Calculated properties

| Formula | Symmetry | Method | Result |
|---|---|---|---|
| NaBaAs | No. 216 | DFT-PBEsol | mean atomic volume 34 Å^3/atom |
| YAgSSe | No. 35 | DFT (r2SCAN) | static dielectric constant ε0 17 |
| Pt4Pb | No. 87 | DFT (r2SCAN) | D(E) averaged from about 0.2 eV below to about 0.2 eV above EF 0.743 states/eV per atom |
| Zr3TiC | No. 221 | r2SCAN+D3(BJ) | D(E) averaged from about 0.2 eV below to about 0.2 eV above EF 1.198 states/eV per atom; unscreened plasma energy averaged over polarisation directions 3.494 eV; direction-averaged ρλ 11.77 10⁻¹⁶ Ω m² |